Simulation summary

compound  space group  system  theory  remark  result
ThCr2Si2-type SmCo2P2  -  -  DFT-r2SCAN  -  volume 14.3 Å³/atom
Ge1 Mg1 Pt2  Cmcm, no. 63  -  r2SCAN+rVV10  -  energy of formation -0.64 eV/atom
Au1 Ba1 Sb1  P6_3/mmc, no. 194  -  DFT-r2SCAN  -  shear modulus 29 GPa; Young's modulus 74 GPa
B3 C1 Nb3  Cmcm, no. 63  (131) facet  r2SCAN+rVV10  -  surface energy 2.63 J/m2
Bi6 Nb1 O12  R-3, no. 148  -  DFT-PBEsol  -  shear modulus 28 GPa; Young's modulus 76 GPa
Li1 Te1 Tl1  P4/nmm, no. 129  (001) facet  r2SCAN+rVV10  -  surface energy 0.26 J/m2
C5 Nb1 Zr4  C2/m, no. 12  -  DFT-r2SCAN  -  resistivity at 300 K of a square wire 8 nm wide in r2SCAN 42.1 μΩ cm
Cl1 Gd1 Mo1 O4  C2/m, no. 12  -  Boltzmann equation in r2SCAN+U  without scattering by spins  ratio of the best direction's lattice thermal conductivity to the worst's at 300 K by the Boltzmann equation in r2SCAN+U 1.31; lattice thermal conductivity in its worst direction at 300 K by the Boltzmann equation in r2SCAN+U 1.72 W/(m K); mean lattice thermal conductivity in r2SCAN+U at 300 K 1.90 W/(m K)
LaFeSi  P4/nmm  -  r2SCAN, from the optical spectrum  -  plasma energy of the free electrons 2.17 eV
As2 Ge3 P1  C2/m, no. 12  -  DFT-r2SCAN  -  shear modulus 19 GPa; Young's modulus 45 GPa
B2 Ba2 Cd1 O6  C2/m, no. 12  -  rev-vdW-DF2  -  energy of formation -2.62 eV/atom
B2 Mo1 Ni1  Pnma, no. 62  -  linear response in r2SCAN  -  electron-phonon coupling λ in r2SCAN, with any correction for spin-orbit coupling 0.19
BeGeN2  I-42d  (102) surface  DFT-r2SCAN  -  surface energy 2.44 J/m2
TaSe3  P21/m  -  r2SCAN+rVV10  -  energy of formation -0.76 eV/atom
Ga2SeS  Pnma  -  r2SCAN+rVV10  -  bulk modulus 33 GPa
Cl3 F2 Sb1  I-4, no. 82  -  r2SCAN+D4, without spin-orbit coupling  -  mean electron mass 0.81 m_e